First-principles data

rev-vdW-DF2 run on monoclinic Ag2Br3Cl in #6 finished: calculated band gap E_g = 0.00 eV
LDA run on stibnite-type Bi2S3, +0.75% biaxial strain in the (100) plane finished: calculated band gap E_g = 1.24 eV; vs lab value: unstrained Bi2S3 (Pnma): band gap = 1.3 eV (direct)
r2SCAN run on triclinic AgCuAlTe3 in #1 finished: calculated band gap E_g = 0.00 eV
LDA (VWN) run on ZrRhSb in F-43m finished: calculated band gap E_g = 1.19 eV
GW (G₀W₀@r2SCAN) run on hexagonal AgCN in #183 finished: calculated band gap E_g = 2.82 eV
HSE06 run on tetragonal Pd2AuAl3 in #123, on the lattice of Pd2NiAl3 finished: calculated band gap E_g = 0.00 eV
GW (G₀W₀@PBE) run on rhombohedral Li2MgZnH6 in #146, at 3 GPa finished: calculated band gap E_g = 4.21 eV
HSE06 run on Zn3Ga in I4/mmm finished: calculated band gap E_g = 0.00 eV